## amorphous GeSe2, reaction Ge-Se + H2S → Ge-SH + H-Se of one molecule with one Ge-Se bond, at one 2.4 Å bond picked for a low transition state, with the attacked Ge bonded to 4 Se, and the leaving Se to 2 Ge at an angle of 81° to the bond, at the transition state
r2SCAN+rVV10 results
remark: a learned potential made the glass
imaginary normal-mode frequency with the remainder of the glass matrix immobilized: 188 cm-1
distance between the attacked Ge and the leaving Se: 3.01 Å
Ge(attacked)–S(molecule) distance: 2.47 Å
distance between the attacking molecule's sulfur and the transferring hydrogen: 1.47 Å
interatomic distance between the departing Se and the migrating H: 1.99 Å

## hydrogenated amorphous silicon carbonitride (SiCN:H) with 21% H (modelled as Si46N32C26H28), reaction Si-C + H2 → Si-H + H-C of one molecule with one Si-C bond, at one 1.9 Å bond picked as typical, with the attacked Si bonded to 3 N and 1 C, and the leaving C to 1 H and 3 Si at angles of 87°, 123° and 136° to the bond, at the transition state
r2SCAN+rVV10 results
remark: the glass is a bond-switching model; other bonds change too
imaginary normal-mode frequency with the remainder of the glass matrix immobilized: 882 cm-1
distance between the attacked Si and the leaving C: 2.25 Å
d(Si–H) between the attacked atom and the attacking atom from the molecule: 1.66 Å
H–H separation between the attacking and transferring atoms of the molecule: 1.15 Å
interatomic distance between the departing C and the migrating H: 1.25 Å

## phosphosilicate glass with one P to eight Si (modelled as Si32P4O74), reaction Si-O + H2S → Si-SH + H-O of one molecule with one Si-O bond, at one 1.62 Å bond picked as typical, with the attacked Si bonded to 4 O, and the leaving O to 2 Si at an angle of 148° to the bond, at the transition state
r2SCAN+rVV10 results
remark: the glass is a bond-switching model
imaginary normal-mode frequency with the remainder of the glass matrix immobilized: 454 cm-1
distance between the attacked Si and the leaving O: 1.89 Å
Si(attacked)–S(molecule) distance: 2.36 Å
distance between the attacking molecule's sulfur and the transferring hydrogen: 1.72 Å
interatomic distance between the departing O and the migrating H: 1.14 Å

## amorphous Ta3N5, reaction Ta-N + H2S → Ta-SH + H-N of one molecule with one Ta-N bond, at one 2.09 Å bond picked as typical, with the attacked Ta bonded to 5 N, and the leaving N to 4 Ta at angles of 97°, 99° and 148° to the bond, at the transition state
r2SCAN+rVV10 results
remark: a learned potential made the glass; other bonds change too; the attacked bond doesn't fully break
imaginary normal-mode frequency with the remainder of the glass matrix immobilized: 214 cm-1
distance between the attacked Ta and the leaving N: 2.22 Å
Ta(attacked)–S(molecule) distance: 2.93 Å
distance between the attacking molecule's sulfur and the transferring hydrogen: 1.85 Å
interatomic distance between the departing N and the migrating H: 1.09 Å

## amorphous silicon oxycarbide with 9% C and no H (modelled as Si42C10O64), reaction Si-C + H2S → Si-SH + H-C of one molecule with one Si-C bond, at one 2.05 Å bond picked for a low transition state, with the attacked Si bonded to 2 O and 2 C, and the leaving C to 4 Si at angles of 100°, 101° and 113° to the bond, at the transition state
r2SCAN+rVV10 results
remark: the glass is a bond-switching model
imaginary normal-mode frequency with the remainder of the glass matrix immobilized: 227 cm-1
distance between the attacked Si and the leaving C: 3.13 Å
Si(attacked)–S(molecule) distance: 2.33 Å
distance between the attacking molecule's sulfur and the transferring hydrogen: 1.45 Å
interatomic distance between the departing C and the migrating H: 1.86 Å